Simulation summary

Within DFT (PBEsol), Fe2Si8As3P5 [P1] (P1 configuration, 53% heteroatomic pairs) is found to have an energy difference ΔE with respect to the P1 arrangement having 58% dissimilar-atom pairs of -3.553 meV/atom.

ordered RhAl0.625Ga0.375 [R3] was studied in DFT-LDA (remark: doubtful: it includes the strain energy of another functional's geometry), where its energy difference ΔE with respect to the P1 arrangement having 58% dissimilar-atom pairs equals -0.332 meV/atom.